1. a-Ga-Zn-O (cation ratio Ga:Zn = 2:1), O atom (bonded to 2 Ga and 1 Zn; 3.77 Å from the defect) at an O vacancy (charge +2; the missing O was bonded to 2 Ga and 1 Zn; nearest metals Ga at 1.9 Å, Ga at 2.0 Å, Zn at 2.0 Å, Zn at 3.2 Å and Ga at 3.3 Å): DFT-r2SCAN (remark: not checked against measurements; a learned potential made the glass; includes a lasting rearrangement of the glass; without the cell's charged background, about 0.2 eV higher per unit of positive charge; with the core hole its sign may differ) O 1s BE shift (initial state only) vs. mean O BE of the defect-free film -0.01 eV, initial-state O 1s core-level binding energy shift relative to the same atom in the defect-free structure -0.31 eV
2. Ti3AlC–monoclinic HfO2–Ti3AlC junction with all three layers (001)-oriented, Al atom (bonded to 1 O at 1.87 Å and 7 Ti at 2.74 to 3.10 Å; 3.2 Å from the defect's centre; in the electrode's outer plane) at La on Ti's site (0.5 Å outside the electrode's outer plane) in a stack: r2SCAN ΔSCF (remark: atoms' shifts narrowly missed their lab check; one small model of the interface; atoms move off their sites; the stack's own moments are left out; the frozen core made Al's shifts 12% off in test molecules) Al 2p core-level shift (CLS) referenced to the mean binding energy within the electrode in the absence of the defect 0.35 eV
3. H-terminated Ge(100)-(2×1) (one H per dimer atom), band of the Ge-N stretch of N bonded to two C and Ge (mixed with the skeletal bend at N bonded to two C and Ge; the higher in wavenumber of 2 such; one mode per cell) at the reacting site after the step Ge-H* + Hf(NEtMe)4 → Ge-NEtMe* + HfH(NEtMe)3, computational cell 1.3 nm² in area: DFT-PBEsol (remark: not checked against measurements; the product may have lower forms; rough, from few k-points) IR band intensity per simulation cell (sum over both field directions parallel to the surface) 36 km/mol
4. LiF(100), ligand transfer F* + SiCl(CH3)3 → Cl* + SiF(CH3)3, which hands Cl to a top Li atom (originally bonded to 5 F), 1.18 nm² cell: ωB97M-V//r2SCAN+rVV10 (remark: not checked against measurements) ΔE_ads before reaction (negative if bound) -0.35 eV, energy of the adsorbed product state with respect to the separated reactants 0.43 eV, reaction energy with the surface in its lowest-energy configuration found, separated reactants to separated products -0.13 eV
5. hydroxylated monoclinic HfO2(-111), with 2.3 terminal OH and 2.3 bridging OH per nm², band of the symmetric Hf-O stretch of OH bonded to two Hf (mixed with the bend of OH bonded to two Hf; Hf-O stretch of OH bonded to two Hf; 2 modes per cell) at the reacting site after the step O-H* + HfBr4 → O-HfBr3* + HBr, 1.3 nm² cell: r2SCAN+rVV10 (remark: the product may have lower forms; less sure, as it couples to atoms that were held) participation of the named motion in the band 49 %
6. N_Te + N_Te defect pair, side by side in one Te plane, in free-standing 1L 2H-MoTe2: r2SCAN+rVV10 (remark: such values missed their lab check) (1−/2−) double acceptor level above the valence band 1.42 eV, (1−/2−) double acceptor level below the conduction band -0.25 eV, vacuum-aligned ε(-1/-2) -3.65 eV
7. 4H-SiC (P63mc), P_C–Mg_Si, 4H polytype, charge +1, nearly C3v symmetry, atom: the defect's Mg, with 4 C and 1 P as neighbours: DFT-r2SCAN (remark: the ground state's spin is unsure) largest eigenvalue of the on-site force-constant matrix (all other atoms held fixed) 13.7 eV/Å², on-site force constant along the intermediate principal axis (all other atoms fixed) 12.1 eV/Å², lowest eigenvalue of the single-atom Hessian (all other atoms frozen) 11.4 eV/Å²
8. carbon diffusion in the Ru lattice: DFT-r2SCAN (remark: this method missed its lab check) activation energy of diffusion, E_a, with any defect formation energy included 1.46 eV